Simulation summary

compound & symmetry & case & method & result \\
\hline
MgSb$_4$Se$_7$ & No. 12 & - & hybrid DFT (HSE06) & calculated least direct gap 0.73 eV \\
Mn$_2$TaB$_4$(110) surface & No. 71 & - & DFT (r2SCAN) & surface energy 2.5 J/m2 \\
TaNb2B2 & P4/mbm & (310) surface & DFT (r2SCAN) & work function 4.1 eV \\
CuMg2AlSe4 & I-4 & - & DFT (r2SCAN) & volume 24 Å³/atom \\